Calculations on tetragonal Ga₂Po₅ (space group I4/m) with r2SCAN+rVV10 yield a 4s-projected electron count per Ga site in the occupied bands of 1.2, a Ga 4s-band center vs. VBM (occupied states) of -6.12 eV, a 4p-projected electron count per Ga site in the occupied bands of 1.9, a Ga 4p-band center vs. VBM (occupied states) of -4.33 eV, a 6p-projected electron count per Po site in the occupied bands of 4.1 and a Po 6p-band center vs. VBM (occupied states) of -2.22 eV.

Calculations on rhombohedral Mg₄Pt₃Ag (space group R3̄m) with r²SCAN yield a principal EFG component Vzz at the Ag site of 0.51 ×10²¹ V/m² and an EFG asymmetry parameter η at the Ag site of 0.00.